DFT results

crystal, space group, theory, result
FeCo2, P-3m1, DFT-PBE, "near-Fermi-level density of states (DOS, window half-width ≈ 0.2 eV) 0.961 states/eV per atom; average vF 3.170 10⁵ m/s; near-EF spin polarization -66.55 %; largest local magnetic moment (spin contribution) 2.539 μ_B"
CFTS, "I-42m, No. 121", DFT (r2SCAN), "near-Fermi-level density of states (DOS, window half-width ≈ 0.2 eV) 0.075 states/eV per atom; near-EF spin polarization -59.29 %; largest local magnetic moment (spin contribution) 3.243 μ_B"